DFT results

With ωB97X-D3(BJ), we obtain for gaseous GaCl2(NiPr2) (name: dichloro(diisopropylamido)gallium) a center–ligand internuclear distance R(Ga–Cl) of 2.131 Å, a gallium–nitrogen distance of 1.796 Å, a Cl-Ga-Cl bond angle of 115 °, a smallest Cl–Ga–N valence angle of 120 ° and a θ_max(Cl–Ga–N) of 125 °. With ωB97X-D3(BJ), we obtain for the pre-reaction complex of the gas-phase ligand exchange WCl₅ + Ga(CH₃)₃ → W(CH₃)Cl₄ + Ga(CH₃)₂Cl (multiplicity = 2) a Ga–Cl distance (bond formed in the reaction) of 2.73 Å and a Mayer bond order of the Ga–Cl bond formed in the reaction of 0.15.